DFT results

- ScBi2O4Br (space group P4/mmm): GGA-PBEsol effective mass of electrons 0.23 m_e
- Ti₃TaNb₂W₃Al₃ (space group Imm2, No. 44), ε_biax = +1% in the (001) plane: GGA-PBEsol computed band gap E_g 0.00 eV
- Cu₂ZrP₂ (space group P-3m1, No. 164), +4.5% [0001] uniaxial strain: DFT-LDA atomic volume 15.0 A^3/atom
- Al₂Ga₂P₂AsSb (space group Pmm2, No. 25): PBEsol+D3(BJ)-ATM+SOC atomic volume 22.3 A^3/atom
- HfMo₂N₂ (space group Immm, No. 71): HSE (remark: without LO-TO splitting) highest-frequency Γ mode without LO–TO splitting 613 cm⁻¹
- BaSiSe₃ (space group C2/m, No. 12): PET-MAD-S 1.6 (machine-learned potential) formation energy per atom -1.34 eV atom⁻¹
- HfCu₂Zn (space group P4/mmm, No. 123): DFT-LDA electronic density of states near the Fermi level (within about 0.2 eV) 0.834 states/eV per atom
- TiAuIn₂ (space group P4/mmm, No. 123): r²SCAN resistivity ρ at 300 K 23.5 μΩ·cm
- Cs₂AlVTe₄ (space group C2, No. 5): optPBE-vdW (remark: doubtful) effective mass of electrons 1.96 m_e
- Co₃Si (space group Pm-3m, No. 221), ε_biax = +1.5% in the (111) plane: r²SCAN (remark: doubtful: the run may have ended in a false, metastable or unconverged electronic or spin state) lattice parameter a 3.511 Å, ρ 7.874 g/cm3, mean nearest-neighbour distance 2.441 Å, smallest first-neighbour distance of cobalt 2.441 Å, out-of-plane strain normal to (111) -3.596 %
- WGeSi (space group Fdd2, No. 43): r²SCAN+rVV10 electronic density of states near the Fermi level (within about 0.2 eV) 0.362 states/eV per atom
- Ti₂Ir₃Ga (space group P4/mmm, No. 123): HSE electronic density of states near the Fermi level (within about 0.2 eV) 0.672 states/eV per atom
- Rb₂TeO₄ (space group I4/mmm, No. 139): HSE computed direct gap E_g,dir 3.797 eV, directional harmonic mean hole mass ⟨1/m_h*⟩⁻¹ 2.252 m_e, isotropic shear modulus μ (Hill approximation) 37.12 GPa, VRH Young's modulus 91.37 GPa, elastic constant C11 193.1 GPa, elastic constant C12 28.56 GPa
- 10H-SiC (space group P3m1, No. 156), +1% [0001] uniaxial strain: SevenNet-l3i5 (machine-learned potential) energy relative to the unstrained structure 1.369 meV per atom, axial stress under uniaxial loading (tensile positive) 4.161 GPa
- VInSbF₆ (space group P3, No. 143), ε_biax = +2% in the (0001) plane, all other strains zero: HSE12s largest atomic spin magnetic moment 2.423 μB
- ordered In₀.₆₂₅Al₀.₃₇₅P (space group Cm, No. 8), cell parameters taken from In₅Al₃As₈: GGA-PBEsol lowest q = 0 optical phonon frequency ν_opt (minus sign if imaginary) 50.71 cm⁻¹
- Mg₂ScAg (space group P4mm, No. 99): PET-OMat-S (machine-learned potential) B_0 52 GPa
- SiSe₂ (space group C222₁, No. 20): r²SCAN+D3(BJ) computed band gap E_g 2.26 eV; vs measured: SiSe2 (phase not stated): band gap = 2.4 eV
- K₂PtSe₂ (space group Cmc2₁, No. 36): GGA-PBEsol static ε_r 9.8
- Mo₃Rh (space group P6₃/mmc, No. 194): HISS+SOC computed band gap E_g 0.00 eV
- Ga₂InNSb₂ (space group Cm, No. 8): r²SCAN+SOC electronic density of states near the Fermi level (within about 0.4 eV) 0.067 states/eV per atom
- HfRhPt (space group P6₃/mmc, No. 194): vdW-DF-cx electronic density of states near the Fermi level (within about 0.2 eV) 0.585 states/eV per atom
- IrRuPt₂O₈ (space group Immm, No. 71): HSEsol (remark: doubtful: the cell and its end members may not have kept one structure) formation energy referenced to the Cmmm phases of RuPtO₄ and IrPtO₄ -70.56 meV per atom
- Au5Al3 (space group Cmmm): r²SCAN electronic density of states near the Fermi level (within about 0.2 eV) 0.211 states/eV per atom
- Pb₂Ti₃O₈ (space group C2/m, No. 12), ε_biax = +1.5% in the (010) plane: r²SCAN static ε_r 66.8
- MgZn₂O₃ (space group P3m1, No. 156), external pressure of 10 GPa: GGA-PBEsol atomic volume 11.1 A^3/atom
- MgLu₂Al₇ (space group P-4m2, No. 115): GGA-PBEsol formation energy per atom -0.14 eV atom⁻¹
- rhombohedral BaTiO₃, +1.5% [11-20] uniaxial strain: GGA-PBEsol energy relative to the unstrained structure 1.220 meV per atom, axial stress under uniaxial loading (tensile positive) 2.458 GPa
- MnFe (space group P-6m2): r²SCAN atomic volume 10.1 A^3/atom
- Ca₂ScTaO₆ (space group R-3, No. 148): r²SCAN (remark: without LO-TO splitting) highest-frequency Γ mode without LO–TO splitting 834 cm⁻¹
- TaVCSe₂ (space group P3m1, No. 156): HSE06+D3(BJ) elastic constant C33 124.8 GPa, elastic constant C44 47.77 GPa, Poisson's ratio (Voigt–Reuss–Hill average) 0.184
- LiTiRhSi (space group F-43m, No. 216): r²SCAN formation energy per atom -0.85 eV atom⁻¹